Calculated properties

Task: estimate the r2SCAN+U result for Ag2Ni2Mo3O12 [P212121] (elements: metals).
Answer: minimum anti-site pair energy 0.35 eV

Task: estimate the DFT-r2SCAN result for Y2Co17 [R-3m] (elements: metals).
Answer: minimum anti-site pair energy 2.05 eV

Q: What does r2SCAN+rVV10 give for NaBeSb [P63/mmc] (elements: metals)?
A: The minimum anti-site pair energy is 2.90 eV.

Task: estimate the DFT-r2SCAN result for RbAgZrS3 [Cmcm] (elements: metals).
Answer: minimum anti-site pair energy 0.71 eV

Q: What does DFT-r2SCAN give for ZrZnAsN [Pmmn] (elements: metals)?
A: The minimum anti-site pair energy is 3.51 eV.

Task: estimate the DFT-r2SCAN result for Lu3TaO7 [P1] (elements: metals).
Answer: minimum anti-site pair energy 0.31 eV

Task: estimate the DFT-r2SCAN result for DyRh2Ge2 [I4/mmm].
Answer: minimum anti-site pair energy 2.67 eV

Task: estimate the r2SCAN+rVV10 result for CsBiTe2 [P63/mmc] (elements: metals).
Answer: minimum anti-site pair energy 2.24 eV

Task: estimate the DFT-r2SCAN result for BaCu2GeSe2S2 [P3121] (elements: metals).
Answer: minimum anti-site pair energy 1.81 eV

Task: estimate the DFT-r2SCAN result for Y4N2Po3 [C2/m] (elements: metals) (remark: another defect is cheaper).
Answer: minimum anti-site pair energy 4.90 eV

Q: What does r2SCAN+rVV10 give for WTeSe [P-6m2] (elements: metals)?
A: The minimum anti-site pair energy is 6.60 eV.

Task: estimate the DFT-r2SCAN result for Sc2Te2Se [Immm] (remark: another defect is cheaper).
Answer: minimum anti-site pair energy 6.13 eV